First-principles data

transition-state theory on optB88-vdW//r2SCAN+rVV10 predicts that the reaction Hf(NMe2)4 → HfC8H24N4(H)* (in which the surface's O-H bond parts, with what it took from the surface in brackets; Hf(NMe2)4 = tetrakis(dimethylamido)hafnium) at a full inhibitor layer of chlorotrimethylsilane (bound by SiMe3Cl + H* → SiC3H9* + HCl; 2.5 per nm²), less one molecule per cell, on a-HfO₂ slab with 6.7 surface OH per nm² (1.19 nm² cell, gas at 10 Pa) (remark: not checked against measurements; a product has no bond to the surface, and might desorb; one patch of a glass that a learned potential made; the product can fall back, so it assumes a further step that takes 1 s; with estimated vibrations) has a base-10 logarithm of the per-site net rate in s⁻¹ at 150 °C, assuming no competing reactions of -7.2, a base-10 logarithm of the per-site net rate in s⁻¹ at 250 °C, assuming no competing reactions of -9.5 and a base-10 logarithm of the per-site net rate in s⁻¹ at 350 °C, assuming no competing reactions of -11.3.

transition-state theory on optB88-vdW//r2SCAN+rVV10 predicts that the reaction C4H12NSi* + H2 → C4H13NSi + H* at a full inhibitor layer of bis(dimethylamino)dimethylsilane (bound by SiMe2(NMe2)2 + H* → SiC4H12N* + C2H7N; 2.3 per nm²) on hydroxylated monoclinic ZrO₂(1̄11) with 4.5 bridging OH nm⁻² (1.33 nm² cell, gas at 10 Pa) (remark: r2SCAN+rVV10 missed its lab check on layers' densities and losses; a higher saddle may lie on the way) has a base-10 logarithm of the per-site net rate in s⁻¹ at 150 °C, assuming no competing reactions of -20.1, a base-10 logarithm of the per-site net rate in s⁻¹ at 250 °C, assuming no competing reactions of -15.8, a base-10 logarithm of the per-site net rate in s⁻¹ at 350 °C, assuming no competing reactions of -13.0 and a base-10 logarithm of the per-site net rate in s⁻¹ at 450 °C, assuming no competing reactions of -10.9.

transition-state theory on r2SCAN+rVV10 predicts that the reaction [C2H3O2]* + HfCp(NMe2)3 → NMe2* + [C2H3O2]Hf(C5H5)(NMe2)2 (HfCp(NMe2)3 = (cyclopentadienyl)tris(dimethylamido)hafnium) at a full inhibitor layer of acetic acid (bound by AcOH + OH* → C2H3O2* + H2O; 3.4 per nm²) on a-SiO₂ slab with 4.1 surface OH per nm² (1.45 nm² cell, gas at 10 Pa) (remark: not checked against measurements; an unconfirmed saddle; one patch of a glass that a learned potential made; the separated products may be too high; the slab has a lower form; with estimated vibrations) has a base-10 logarithm of the per-site net rate in s⁻¹ at 150 °C, assuming no competing reactions of -9.0, a base-10 logarithm of the per-site net rate in s⁻¹ at 250 °C, assuming no competing reactions of -8.2 and a base-10 logarithm of the per-site net rate in s⁻¹ at 350 °C, assuming no competing reactions of -7.7.

transition-state theory on rev-vdW-DF2//r2SCAN+rVV10 predicts that the reaction [CHO2]* + HfCl4 → Cl* + [CHO2]HfCl3* at a full inhibitor layer of HCOOH (bound by HCOOH → CHO2* + ½ H2; 7.6 per nm²), less one molecule per cell, on bare (0001) face of ruthenium (1.57 nm² cell, gas at 10 Pa) (remark: not checked against measurements; the product can fall back, so it assumes a further step that takes 1 s; with estimated vibrations) has a base-10 logarithm of the per-site net rate in s⁻¹ at 150 °C, assuming no competing reactions of -3.4, a base-10 logarithm of the per-site net rate in s⁻¹ at 250 °C, assuming no competing reactions of -2.8 and a base-10 logarithm of the per-site net rate in s⁻¹ at 350 °C, assuming no competing reactions of -3.1.

transition-state theory on ωB97M-V//r2SCAN+rVV10 predicts that the reaction NH2* + MeSH → SMe* + NH3 (MeSH = methanethiol) on a-Si₃N₄ surface bearing 4.3 NH₂ groups and 4.3 NH groups per nm² (1.16 nm² cell, gas at 10 Pa) (remark: r2SCAN+rVV10 missed its lab check on sticking probabilities; its edge-sharing tetrahedra may be unusually reactive; one patch of a glass that a learned potential made; the slab has a lower form) has a base-10 logarithm of the per-site net rate in s⁻¹ at 150 °C, assuming no competing reactions of -8.3, a base-10 logarithm of the per-site net rate in s⁻¹ at 250 °C, assuming no competing reactions of -6.7, a base-10 logarithm of the per-site net rate in s⁻¹ at 350 °C, assuming no competing reactions of -5.6 and a base-10 logarithm of the per-site net rate in s⁻¹ at 450 °C, assuming no competing reactions of -4.8.

transition-state theory on r2SCAN+rVV10 gives the reaction [C5H7O2]* + MoOCl4 → Cl* + [C5H7O2]MoOCl3* at a full inhibitor layer of acetylacetone (enol) (bound by Hacac + OH* → C5H7O2* + H2O; 3.6 per nm²) on a-Al₂O₃ slab with 7.2 surface OH per nm² (1.11 nm² cell, gas at 10 Pa) (remark: not checked against measurements; a higher saddle may lie on the way; a product has no bond to the surface, and might desorb; an unconfirmed saddle; one patch of a glass that a learned potential made; the adsorbed precursor is ionized, so this holds only at about one per cell; the slab has a lower form; with estimated vibrations) a base-10 logarithm of the per-site net rate in s⁻¹ at 250 °C, assuming no competing reactions of -22.2, a base-10 logarithm of the per-site net rate in s⁻¹ at 400 °C, assuming no competing reactions of -17.4 and a base-10 logarithm of the per-site net rate in s⁻¹ at 550 °C, assuming no competing reactions of -14.3.

transition-state theory on r2SCAN+rVV10 predicts that the reaction Ru(EtCp)2 → C14H17Ru* + H* (by C-H scission; Ru(EtCp)2 = bis(ethylcyclopentadienyl)ruthenium) at a full inhibitor layer of 1,3-dimethylimidazol-2-ylidene (bound by IMe → C5H7N2* + ½ H2; 3.4 per nm²) on bare (111) face of copper (1.48 nm² cell, gas at 10 Pa) (remark: not checked against measurements; an unconfirmed saddle; assumes that the H is carried off; the inhibitors move aside, over an unknown barrier; with estimated vibrations) has a base-10 logarithm of the per-site net rate in s⁻¹ at 150 °C, assuming no competing reactions of -19.4, a base-10 logarithm of the per-site net rate in s⁻¹ at 250 °C, assuming no competing reactions of -15.8 and a base-10 logarithm of the per-site net rate in s⁻¹ at 350 °C, assuming no competing reactions of -13.4.

transition-state theory on rev-vdW-DF2//r2SCAN+rVV10 predicts that the reaction HfCp2Cl2 → Hf(C5H5)2Cl* + Cl* (HfCp2Cl2 = dichlorobis(cyclopentadienyl)hafnium) at a full inhibitor layer of butanethiol (bound by BuSH → C4H9* + S* + ½ H2; 2.7 per nm²), less one molecule per cell, on bare (110) face of tungsten (1.48 nm² cell, gas at 10 Pa) (remark: not checked against measurements; other bonds change too; the inhibitors move aside, over an unknown barrier; the product can fall back, so it assumes a further step that takes 1 s; with estimated vibrations) has a base-10 logarithm of the per-site net rate in s⁻¹ at 150 °C, assuming no competing reactions of -3.6, a base-10 logarithm of the per-site net rate in s⁻¹ at 250 °C, assuming no competing reactions of -5.8 and a base-10 logarithm of the per-site net rate in s⁻¹ at 350 °C, assuming no competing reactions of -7.2.

transition-state theory on optB88-vdW//r2SCAN+rVV10 predicts that the reaction Ru(tmm)(CO)3 → Ru(tmm)(CO)2* + CO* (Ru(tmm)(CO)3 = tricarbonyl(trimethylenemethane)ruthenium) at a full inhibitor layer of ethanethiol (bound by EtSH → C2H5S* + ½ H2; 5.0 per nm²), less one molecule per cell, on clean (100)-oriented TiN surface (1.78 nm² cell, gas at 10 Pa) (remark: not checked against measurements; a higher saddle may lie on the way; from a constrained structure, not a true saddle; with estimated vibrations) has a base-10 logarithm of the per-site net rate in s⁻¹ at 150 °C, assuming no competing reactions of -16.1, a base-10 logarithm of the per-site net rate in s⁻¹ at 250 °C, assuming no competing reactions of -13.4 and a base-10 logarithm of the per-site net rate in s⁻¹ at 350 °C, assuming no competing reactions of -11.7.

transition-state theory on HSE06-D3(BJ)//r2SCAN+rVV10 predicts that the reaction SiHCl3 → SiHCl2* + Cl* (opening one of the surface's Si-Si bonds) on Si(100)-(2×1) with Cl-Si-Si-Cl surface dimers (one Cl per dimer atom) (1.18 nm² cell, gas at 10 Pa) (remark: r2SCAN+rVV10 missed its lab check on sticking probabilities; a higher saddle may lie on the way; an unconfirmed saddle; the product can fall back, so it assumes a further step that takes 1 s; with estimated vibrations) has a base-10 logarithm of the per-site net rate in s⁻¹ at 150 °C, assuming no competing reactions of -36.6, a base-10 logarithm of the per-site net rate in s⁻¹ at 250 °C, assuming no competing reactions of -29.9, a base-10 logarithm of the per-site net rate in s⁻¹ at 350 °C, assuming no competing reactions of -27.0 and a base-10 logarithm of the per-site net rate in s⁻¹ at 450 °C, assuming no competing reactions of -25.1.

transition-state theory on optB88-vdW//r2SCAN+rVV10 predicts that the reaction [C6H17N2Si]* + Mo(cht)(CO)3 → [C6H17N2Si]Mo(cht)(CO)2* + CO (Mo(cht)(CO)3 = tricarbonyl(cycloheptatriene)molybdenum) at a full inhibitor layer of bis(dimethylamino)dimethylsilane (bound by SiMe2(NMe2)2 → SiC6H17N2* + ½ H2; 2.0 per nm²) on bare Mo(110) (1.54 nm² cell, gas at 10 Pa) (remark: not checked against measurements; an unconfirmed saddle; with estimated vibrations) has a base-10 logarithm of the per-site net rate in s⁻¹ at 150 °C, assuming no competing reactions of -14.7, a base-10 logarithm of the per-site net rate in s⁻¹ at 250 °C, assuming no competing reactions of -12.6 and a base-10 logarithm of the per-site net rate in s⁻¹ at 350 °C, assuming no competing reactions of -11.2.

transition-state theory on rev-vdW-DF2//r2SCAN+rVV10 gives the reaction O-[C3H9Si]* + Hf(NMe2)4 → O-Hf(NMe2)3* + [C3H9Si]NMe2 (Hf(NMe2)4 = tetrakis(dimethylamido)hafnium) at a full inhibitor layer of (dimethylamino)trimethylsilane (bound by SiMe3(NMe2) + H* → SiC3H9* + C2H7N; 3.4 per nm²) on a-TiO₂ slab with 4.1 surface OH per nm² (1.46 nm² cell, gas at 10 Pa) (remark: not checked against measurements; from a constrained structure, not a true saddle; one patch of a glass that a learned potential made; with estimated vibrations) a base-10 logarithm of the per-site net rate in s⁻¹ at 150 °C, assuming no competing reactions of -19.0, a base-10 logarithm of the per-site net rate in s⁻¹ at 250 °C, assuming no competing reactions of -16.5 and a base-10 logarithm of the per-site net rate in s⁻¹ at 350 °C, assuming no competing reactions of -14.8.